Computed values

r²SCAN+U predicts that Mg14NiMnO16 [Pmmm] has a rms displacement at 298 K (Mg, a) of 0.064 Å, a rms displacement at 298 K (Mg, b) of 0.064 Å, a rms displacement at 298 K (Mg, c) of 0.063 Å, a rms displacement at 298 K (Ni, a) of 0.058 Å, a rms displacement at 298 K (Ni, b) of 0.055 Å and a rms displacement at 298 K (Ni, c) of 0.061 Å. r2SCAN gives Sr7Os4O19 [C2/m] a rms displacement at 298 K (O, a) of 0.097 Å, a rms displacement at 298 K (O, b) of 0.109 Å and a rms displacement at 298 K (O, c) of 0.099 Å. r2SCAN gives Er3Ag3Ga8 [Immm] a rms displacement at 298 K (Ga, a) of 0.086 Å, a rms displacement at 298 K (Ga, b) of 0.090 Å and a rms displacement at 298 K (Ga, c) of 0.102 Å. r²SCAN+U predicts that LiCaVF6 [P312] has a rms displacement at 298 K (F, c) of 0.121 Å and a rms displacement at 298 K (F, perpendicular to c) of 0.113 Å. r2SCAN gives MgZnS2 [Pmn2_1] a rms displacement at 298 K (Mg, a) of 0.108 Å, a rms displacement at 298 K (Mg, b) of 0.106 Å, a rms displacement at 298 K (Mg, c) of 0.115 Å, a rms displacement at 298 K (Zn, a) of 0.107 Å, a rms displacement at 298 K (Zn, b) of 0.108 Å and a rms displacement at 298 K (Zn, c) of 0.107 Å. r2SCAN predicts that CuRuF6 [P-1] has a rms displacement at 298 K (Cu, a) of 0.092 Å, a rms displacement at 298 K (Cu, b) of 0.097 Å, a rms displacement at 298 K (Cu, c) of 0.087 Å, a rms displacement at 298 K (Ru, a) of 0.085 Å, a rms displacement at 298 K (Ru, b) of 0.085 Å and a rms displacement at 298 K (Ru, c) of 0.081 Å. r2SCAN gives β-Mg2SiO4 a rms displacement at 298 K (O, a) of 0.064 Å, a rms displacement at 298 K (O, b) of 0.064 Å and a rms displacement at 298 K (O, c) of 0.066 Å. r2SCAN gives Y2CdGe2 [P4/mbm] a rms displacement at 298 K (Y, c) of 0.074 Å, a rms displacement at 298 K (Y, perpendicular to c) of 0.079 Å, a rms displacement at 298 K (Cd, c) of 0.151 Å, a rms displacement at 298 K (Cd, perpendicular to c) of 0.095 Å, a rms displacement at 298 K (Ge, c) of 0.075 Å and a rms displacement at 298 K (Ge, perpendicular to c) of 0.082 Å. r²SCAN+rVV10 gives AgBiP2S6 [P-1] a rms displacement at 298 K (Ag, a) of 0.134 Å, a rms displacement at 298 K (Ag, b) of 0.177 Å, a rms displacement at 298 K (Ag, c) of 0.227 Å, a rms displacement at 298 K (Bi, a) of 0.112 Å, a rms displacement at 298 K (Bi, b) of 0.131 Å and a rms displacement at 298 K (Bi, c) of 0.135 Å. r2SCAN gives Zn2SiO5 [Imm2] a rms displacement at 298 K (Zn, a) of 0.091 Å, a rms displacement at 298 K (Zn, b) of 0.091 Å, a rms displacement at 298 K (Zn, c) of 0.093 Å, a rms displacement at 298 K (Si, a) of 0.082 Å, a rms displacement at 298 K (Si, b) of 0.075 Å and a rms displacement at 298 K (Si, c) of 0.076 Å. r2SCAN gives YCuO3 [Pnma] a rms displacement at 298 K (O, a) of 0.084 Å, a rms displacement at 298 K (O, b) of 0.071 Å and a rms displacement at 298 K (O, c) of 0.074 Å. r²SCAN+rVV10 gives Cs3BAs2 [C2/c] a rms displacement at 298 K (Cs, a) of 0.194 Å, a rms displacement at 298 K (Cs, b) of 0.172 Å, a rms displacement at 298 K (Cs, c) of 0.184 Å, a rms displacement at 298 K (B, a) of 0.144 Å, a rms displacement at 298 K (B, b) of 0.148 Å and a rms displacement at 298 K (B, c) of 0.142 Å.